Simulation summary

r2SCAN molecular dynamics gives a recoiling O atom in Al2O3 (corundum, CN = 4 (Al), 190 atoms, 0 K, one run with E_PKA = 32.6 eV, direction [-0.57 1 -0.43 -0.25], 48° off a PKA-to-ligand vector, impact parameter b = 1.1 Å to O 4.5 Å ahead) an E_kin of the PKA at 27.89 fs of 4.12 eV, an E_kin of the PKA at 42.28 fs of 0.10 eV, an E_kin of the PKA at 63.4 fs of 0.31 eV, an E_kin of the PKA at 92.27 fs of 0.16 eV, an E_kin of the PKA at 140.02 fs of 0.14 eV and an E_kin of the PKA at 211.27 fs of 0.09 eV. r2SCAN molecular dynamics predicts that a recoiling Si atom in ordered Si0.5Ge0.5 (F-43m, #216) (E_recoil = 22.6 eV, single run, T = 0 K, N = 144 atoms, CN = 4 (Ge), PKA direction [1 1 0.17], 28° off the PKA→Ge bond vector, impact parameter b = 0.5 Å to Si 3.9 Å ahead) has an E_kin of the PKA at 415.27 fs of 0.05 eV, an E_kin of the PKA at 622.54 fs of 0.48 eV and an E_kin of the PKA at 931.57 fs of 0.20 eV. r2SCAN molecular dynamics predicts that a recoiling C atom in SiC (P63mc, #186) (4H polytype, on one of the polytype's inequivalent sites, bonded to 4 Si, 192-atom cell at 0 K, kicked about 3° off [11-20], 36° from pointing at a bonded neighbour, on a line that passes 0.2 Å from the C atom 3.1 Å ahead, one trajectory after a recoil of 20.6 eV) has an E_kin of the PKA at 23.69 fs of 1.25 eV, an E_kin of the PKA at 37.62 fs of 1.43 eV, an E_kin of the PKA at 53.63 fs of 0.51 eV, an E_kin of the PKA at 82.13 fs of 0.85 eV, an E_kin of the PKA at 122.87 fs of 0.39 eV and an E_kin of the PKA at 180.45 fs of 0.08 eV. r2SCAN molecular dynamics gives a recoiling Si atom in Si3N4 (beta-Si3N4 lattice, 182-atom simulation box at 0 K, single 74 eV recoil event from a site 4-fold coordinated by N, roughly 3° off [-1010], 55° off head-on with a bonded neighbor, N atom 3.2 Å along and 0.9 Å off the launch line) an E_kin of the PKA at 413.92 fs of 0.01 eV. r2SCAN molecular dynamics gives a recoiling Al atom in AlN (P63mc, #186) (wurtzite structure, bonded to 4 N, 192-atom cell at 0 K, kicked along [-0.7 1 -0.3 0.12], 50° from pointing at a bonded neighbour, on a line that passes 0.8 Å from the Al atom 3.0 Å ahead, one trajectory after a recoil of 39.1 eV) an E_kin of the PKA at 3.36 fs of 36.34 eV, an E_kin of the PKA at 4.72 fs of 34.24 eV, an E_kin of the PKA at 7.54 fs of 29.74 eV, an E_kin of the PKA at 10.54 fs of 24.04 eV, an E_kin of the PKA at 16.61 fs of 13.83 eV and an E_kin of the PKA at 24.52 fs of 7.91 eV.